Calculated properties

| compound | case | method | remark | ⁶⁷Zn NQCC (C_Q) [MHz] | asymmetry parameter of the nuclear quadrupole interaction |
|---|---|---|---|---|---|
| amorphous InGaZnO4 (cooled at 270 K/ps) | Zn atom (bonded to 4 O; 2.40 Å from the defect) at interstitial H (charge -1; as a hydroxyl; nearest metals Zn at 2.4 Å, Ga at 2.4 Å, Ga at 2.5 Å, In at 2.7 Å and Zn at 2.7 Å) | r2SCAN meta-GGA | such values missed their lab check; a learned potential made the glass; the structure isn't a minimum in HSE06; it may ionize in a larger cell; metals trap two of the electrons, and in HSE06 such forms are almost never as stable as charge +1 | -14.8 | 0.86 |